{"compound": "NiAgIn2", "space_group": "Imm2", "method": "PET-OMat-S (machine-learned potential)", "minimum optical phonon frequency ω_min at the Γ point (imaginary modes negative) [cm-1]": 62.78}
{"compound": "Ir2Ni3", "space_group": "R-3m", "method": "PET-OMat-S (machine-learned potential)", "minimum optical phonon frequency ω_min at the Γ point (imaginary modes negative) [cm-1]": 59.34}
{"compound": "tetragonal CuCo4Ti5", "space_group": "P4/mmm", "method": "EAM (force field)", "minimum optical phonon frequency ω_min at the Γ point (imaginary modes negative) [cm-1]": 79.98}
{"compound": "tetragonal BiAu3Mg2", "space_group": "P4/mmm", "method": "PET-OMat-S (machine-learned potential)", "minimum optical phonon frequency ω_min at the Γ point (imaginary modes negative) [cm-1]": 26.61}
{"compound": "hexagonal NiPtY", "space_group": "P-62m", "method": "PBEsol", "minimum optical phonon frequency ω_min at the Γ point (imaginary modes negative) [cm-1]": 87.52}
{"compound": "cubic GaCoRhMn", "space_group": "F-43m", "method": "PBEsol", "minimum optical phonon frequency ω_min at the Γ point (imaginary modes negative) [cm-1]": 206.8}
{"compound": "monoclinic Ga4Ca3Si2", "space_group": "C2/m", "method": "PET-MAD-S 1.6 (machine-learned potential)", "minimum optical phonon frequency ω_min at the Γ point (imaginary modes negative) [cm-1]": 58.05}
{"compound": "rhombohedral CaLi4Sb2", "space_group": "R-3m", "method": "PBEsol", "minimum optical phonon frequency ω_min at the Γ point (imaginary modes negative) [cm-1]": 68.43}